Simulation summary

Task: estimate the r2SCAN with HSE06 band edges result for arsenic replacing sulfur in ordered ZnSe₀.₂₅S₀.₇₅ [P4̄3m] (atomically ordered alloy) (remark: this method missed its lab check).
Answer: highest stable charge q 1 e and lowest value of q among the stable charge states -1 e

Q: What does r2SCAN+rVV10 with HSE06 band edges give for Hf on Al's site in GaAlSb2 [P-4m2] (an ordered alloy) (remark: this method missed its lab check)?
A: The highest stable charge q is 1 e and the lowest value of q among the stable charge states is 0.00 e.

Task: estimate the r2SCAN with HSE06 band edges result for cobalt replacing aluminum in ordered In₀.₂₅Al₀.₇₅As [P4̄3m] (atomically ordered alloy) (remark: this method missed its lab check).
Answer: highest stable charge q 1 e

Q: What does r2SCAN+rVV10 with HSE06 band edges give for Br on Te's site in rhombohedral Sb2Te3 [R-3m] (on the 3a site with 6 Sb neighbours at a mean 3.17 Å) (remark: this method missed its lab check)?
A: The highest stable charge q is 1 e and the lowest value of q among the stable charge states is 0.00 e.

Task: estimate the r2SCAN with HSE06 band edges result for an interstitial ruthenium atom in rhombohedral perovskite lanthanum aluminate (remark: a lower state may be missing; a further charge may be stable; a charge may not be stable; the carriers may be the host's own).
Answer: highest stable charge q 6 e

Q: What does DD-RSH-CAM give for Fe on Mg's site in MgZn3Se4 [P-43m] (an ordered alloy) (remark: this method missed its lab check)?
A: The highest stable charge q is 1 e and the lowest value of q among the stable charge states is 0.00 e.

Q: What does HSE06 give for platinum replacing bismuth in rhombohedral bismuth telluride (remark: a further charge may be stable; this method missed its lab check)?
A: The highest stable charge q is 1 e and the lowest value of q among the stable charge states is -1 e.

Task: estimate the r2SCAN+rVV10 with HSE06 band edges result for beryllium replacing molybdenum in 2H-molybdenum diselenide [P6₃/mmc].
Answer: highest stable charge q 0.00 e and lowest value of q among the stable charge states -2 e

Task: estimate the HSE06 result for an interstitial tantalum atom in alpha-beryllium oxide (remark: a lower state may be missing; a further charge may be stable; this method missed its lab check).
Answer: highest stable charge q 5 e and lowest value of q among the stable charge states -5 e

Task: estimate the r2SCAN with HSE06 band edges result for strontium replacing indium in ordered In₀.₂₅Al₀.₇₅P [P4̄3m] (atomically ordered alloy) (remark: a further charge may be stable; this method missed its lab check).
Answer: highest stable charge q 2 e and lowest value of q among the stable charge states -1 e

Q: What does DD-RSH-CAM give for tungsten replacing aluminum in magnesium aluminate spinel [Fd3̄m]?
A: The highest stable charge q is 3 e.

Q: What does HSE06 give for cerium replacing dysprosium in bixbyite dysprosium oxide (at the 8a Wyckoff position with 6 O nearest neighbours, average distance 2.28 Å) (remark: not checked against measurements)?
A: The highest stable charge q is 1 e.

Q: What does r2SCAN with HSE06 band edges give for an interstitial iron atom in rhombohedral barium titanate (remark: a further charge may be stable; a lower state may be missing)?
A: The highest stable charge q is 4 e and the lowest value of q among the stable charge states is 1 e.

Task: estimate the r2SCAN+rVV10 with HSE06 band edges result for silver replacing hafnium in CdI2-type hafnium disulfide.
Answer: highest stable charge q 1 e

Task: estimate the r2SCAN with HSE06 band edges result for Te on P's site in InAlP2 [P-4m2] (remark: a further charge may be stable; this method missed its lab check).
Answer: highest stable charge q 1 e and lowest value of q among the stable charge states 0.00 e

Task: estimate the dielectric-dependent range-separated hybrid r2SCAN result for freestanding 1T-PtSe₂ monolayer with one Cr adatom.
Answer: highest accessible stable charge state q 1 e and smallest stable q (signed) -1 e

Q: What does HSE06 give for P on Mg's site in MgZnSe2 [P-4m2] (an ordered alloy)?
A: The highest stable charge q is 3 e and the lowest value of q among the stable charge states is -1 e.

Q: What does r2SCAN+rVV10 with HSE06 band edges give for lead replacing cadmium in ordered Mg₀.₇₅Cd₀.₂₅Te [P4̄3m] (atomically ordered alloy) (remark: a charge may not be stable)?
A: The highest stable charge q is 2 e.

Task: estimate the r2SCAN with HSE06 band edges result for iron replacing aluminum in YAG garnet (24d site, 4-fold O coordination, mean distance 1.77 Å) (remark: the carriers may be the host's own; a charge may not be stable; this method missed its lab check).
Answer: highest stable charge q 3 e

Q: What does r2SCAN+rVV10 with HSE06 band edges give for Rh on Ge's site in cristobalite-like GeSe2 [I-42d] (remark: a further charge may be stable)?
A: The highest stable charge q is 1 e and the lowest value of q among the stable charge states is -3 e.

Q: What does DD-RSH-CAM give for iron replacing zinc in ordered Mg₀.₅Zn₀.₅O [Pmc2₁] (atomically ordered alloy) (remark: this method missed its lab check)?
A: The highest stable charge q is 3 e and the lowest value of q among the stable charge states is 0.00 e.

Q: What does HSE06 give for cadmium replacing tungsten in tungsten trioxide (WO₃) [P2₁/c] (remark: the carriers may be the host's own; a charge may not be stable)?
A: The highest stable charge q is 4 e.

Task: estimate the HSE06 result for bismuth replacing molybdenum in rhombohedral molybdenum disulfide (remark: this method missed its lab check).
Answer: highest stable charge q 0.00 e

Q: What does DD-RSH-CAM give for vanadium replacing bismuth in rhombohedral bismuth selenide (remark: this method missed its lab check)?
A: The highest stable charge q is 0.00 e and the lowest value of q among the stable charge states is -1 e.